the RPA on the volume (on r2SCAN's orbitals) gives HfN2Ti (R-3m) a volume by the RPA of 10.60 Å³ per atom.
DD-r2SCANH with spin-orbit coupling predicts that InLa3O6 (Cmc21) has an excess of the least direct gap over the band gap by DD-r2SCANH of 0.16 eV.